Calculations on MgGe2PbO5 [P3m1] (P = 0.5 GPa) with rVV10 (remark: doubtful: the gap is so narrow that the bands may be crossed or inverted) yield a theoretical band gap of 0.05 eV.
With GGA-PBE, we obtain for PdIr3Ge4 [Pm] (on the lattice of PdNi3Ge4) a theoretical band gap of 0.00 eV.
With vdW-DF2, we obtain for NbSnO4 [Cmmm] (P = 6 GPa) a theoretical band gap of 0.00 eV.
With LAK, we obtain for ordered Mg0.4Hg0.6S [Imm2] a theoretical band gap of 1.40 eV.
Calculations on NaCuO [I4/mmm] (-1.5% isotropic strain within the (100) plane) with GGA-PBE yield a theoretical band gap of 1.26 eV.
Calculations on MgHg3Sn2Se8 [C2] with GLLB-SC yield a theoretical band gap of 1.07 eV.
Calculations on CrAl3O6 [R3] with GGA-PBEsol yield a theoretical band gap of 2.26 eV.
Calculations on Li2CdSiTe4 [I-4] with HSE yield a theoretical band gap of 2.41 eV.
With GGA-PBEsol, we obtain for a 2D sheet of SbVTe4 a theoretical band gap of 0.00 eV.
With revPBE, we obtain for hexagonal-diamond Ge [P63/mmc] (+1.2% shear strain between [11-20] and [0001]) a theoretical band gap of 0.00 eV.
With GW (G₀W₀@PBE), we obtain for aluminum arsenate (AlAsO4) [I-4] a theoretical band gap of 7.67 eV.
Calculations on Sb2STe2 [R3m] (+0.75% biaxial strain in the (0001) plane) with PBE+D3 yield a theoretical band gap of 0.39 eV.
With PBE0, we obtain for CuPt-ordered In0.5Ga0.5As [R3m] (+2.4% isotropic strain within the (0001) plane) (remark: doubtful: the run may have ended in a false, metastable or unconverged electronic or spin state) a theoretical band gap of 0.96 eV. In the lab, In0.5Ga0.5As (alloy) shows a band gap of 0.8 eV (polycrystal, 100 K, direct, n = 5e16 to 2.5e18 cm-3, photoconductivity).
Calculations on SrBaRhO4 [I4mm] (+2.4% isotropic strain within the (001) plane) with r²SCAN yield a theoretical band gap of 0.00 eV.
Calculations on zirconium germanate (ZrGeO4) [P-4m2] with GW (G₀W₀@PBEsol) yield a theoretical band gap of 2.21 eV.
With GLLB-SC, we obtain for Sc3In2AlN6 [C2/m] a theoretical band gap of 3.46 eV.